Simulation summary

Formula & System & Functional & Remark & Result \\
\hline
bridged organosilica glass (SiCOH) with 25% CH2 and 75% O bridges (simulated as Si32C16O48H32) & reaction Si-C + HF → Si-F + H-C of one molecule with one Si-C bond, product formed by breaking one 1.86 Å Si-C bond singled out for a low TS, attacked Si center bearing 2 O and 2 C, outgoing C attached to 2 H and 2 Si with its other bonds 105°, 106° and 126° from the one that breaks & r²SCAN+rVV10 & the glass is a bond-switching model & interatomic distance from the attacked Si center to the leaving-group C 3.40 Å; separation between the Si under attack and the incoming molecule's F 1.60 Å; interatomic distance between the reacting molecule's F and the migrating H 2.37 Å; leaving C–transferred H separation 1.09 Å \\
non-crystalline SiCN hydrogenated to 39 at.% H (cell formula Si36N22C28H54) & reaction Si-C + H2 → Si-H + H-C of one molecule with one Si-C bond, at one 1.85 Å bond picked as typical, with the attacked Si bonded to 1 H, 1 N and 2 C, and the leaving C to 1 H and 3 Si at angles of 106°, 110° and 116° to the bond, in the product & r²SCAN+rVV10 & the glass is a bond-switching model & interatomic distance from the attacked Si center to the leaving-group C 2.89 Å; distance between the attacked Si and the attacking H of the molecule 1.48 Å; H(attacking)–H(transferred) distance 2.07 Å; leaving C–transferred H separation 1.08 Å \\
a-SiOCN containing 11 at.% H (Si40O40N18C10H14 cell) & reaction Si-C + NH3 → Si-NH2 + H-C of one molecule with one Si-C bond, at one 1.98 Å bond picked for a low transition state and for a low product, with the attacked Si bonded to 2 O, 1 N and 1 C, and the leaving C to 2 H and 2 Si at angles of 97°, 109° and 140° to the bond, with the molecule beside it, before it reacts & r²SCAN+rVV10 & the glass is a bond-switching model; other bonds change too & interatomic distance from the attacked Si center to the leaving-group C 2.00 Å; separation between the Si under attack and the incoming molecule's N 3.14 Å; interatomic distance between the reacting molecule's N and the migrating H 1.02 Å; leaving C–transferred H separation 2.82 Å \\
a-SiBCN containing 8 at.% H (Si28B24N54C8H10 cell) & reaction Si-C + H2 → Si-H + H-C of one molecule with one Si-C bond, product geometry after breaking one typical 1.9 Å bond that joined the target Si (neighbors: 3 N, 1 C) to the leaving C (neighbors: 2 B, 2 Si, angles to this bond 99°, 107° and 119°) & r²SCAN+rVV10 & the glass is a bond-switching model & interatomic distance from the attacked Si center to the leaving-group C 3.47 Å; distance between the attacked Si and the attacking H of the molecule 1.43 Å; H(attacking)–H(transferred) distance 3.18 Å; leaving C–transferred H separation 1.11 Å \\